1. Ba2PtO4 (Cmmm): DFT-r2SCAN mh* (harmonic average over directions) 1.140 m_e